hydrolytic cleavage of the silicon–oxygen bond of the SiO2 model compound Si(OH)2F-OSi(OH)3 by H3O⁺ in aqueous acid (2 extra explicit H2O, [etchant] = 1 M, associative pathway) was studied in ωB97M-V/SMD//B3LYP-D4 (remark: this method missed its lab check; the change with temperature is unreliable; probably too high, as the hydronium must stay beside the bond), where its Gibbs energy barrier at 80 °C (largest rise from the reactants or any minimum reached first) equals 94.6 kJ/mol, its log10 of the Eyring rate per bond in s⁻¹ (80 °C, 1 mol/L of etchant) equals -1.1, its Gibbs energy barrier at 160 °C (largest rise from the reactants or any minimum reached first) equals 111.4 kJ/mol and its log10 of the Eyring rate per bond in s⁻¹ (160 °C, 1 mol/L of etchant) equals -0.5.